amorphous InGaZnO<sub>4</sub> with a low mass density of 4.75 g cm⁻³, Ga atom (bonded to 4 O; 3.69 Å from the defect) at an O vacancy holding two H (charge 0; as two H on metals; the missing O was bonded to 2 In and 1 Zn; nearest metals In at 2.1 Å, In at 2.5 Å, Zn at 2.5 Å, Zn at 2.6 Å and Zn at 3.7 Å) by r2SCAN (remark: such values missed their lab check; a learned potential made the glass) → quadrupole coupling C_Q of ⁷¹Ga 10.1 MHz, field-gradient asymmetry η 0.16
amorphous phase of In-Ga-Zn-O with 2:1:1 cation stoichiometry, Ga atom (bonded to 4 O; 3.47 Å from the defect) at interstitial H (charge +1; as a hydroxyl; nearest metals In at 2.7 Å, In at 2.7 Å, In at 2.8 Å, In at 3.2 Å and Ga at 3.4 Å) by LAK on r2SCAN geometries (remark: such values missed their lab check; a learned potential made the glass) → quadrupole coupling C_Q of ⁷¹Ga 19.9 MHz
amorphous phase of In-Ga-Zn-O with 1:3:2 cation stoichiometry, Ga atom (bonded to 4 O; 2.99 Å from the defect) at interstitial H (charge +1; as a hydroxyl; nearest metals Zn at 2.5 Å, In at 2.7 Å, Zn at 2.8 Å, Ga at 3.0 Å and Zn at 3.0 Å) by r2SCAN (remark: such values missed their lab check; a learned potential made the glass) → quadrupole coupling C_Q of ⁷¹Ga 17.4 MHz, field-gradient asymmetry η 0.67
amorphous Ga2O3, Ga atom (bonded to 5 O at 1.86 to 1.99 Å), defect-free, quenched sample 3 by HSE06 on r2SCAN geometries (remark: such values missed their lab check; a learned potential made the glass; the sign means little, as η is near 1) → quadrupole coupling C_Q of ⁷¹Ga 10.8 MHz
amorphous oxide of In and Ga in the atomic ratio 1:5, Ga atom (bonded to 4 O; 3.43 Å from the defect) at an O vacancy (charge 0; the missing O was bonded to 3 Ga; nearest metals Ga at 1.4 Å, Ga at 1.5 Å, Ga at 2.3 Å, Ga at 2.7 Å and Ga at 3.4 Å) by r2SCAN (remark: such values missed their lab check; a learned potential made the glass; includes a lasting rearrangement of the glass) → quadrupole coupling C_Q of ⁷¹Ga 17.8 MHz, field-gradient asymmetry η 0.77
amorphous phase of In-Ga-Zn-O with 2:2:1 cation stoichiometry, Ga atom (bonded to 4 O at 1.81 to 1.87 Å) (the lower in coupling of 2 such), no defects, quench #3 by r2SCAN (remark: such values missed their lab check; a learned potential made the glass) → quadrupole coupling C_Q of ⁷¹Ga -15.8 MHz, field-gradient asymmetry η 0.83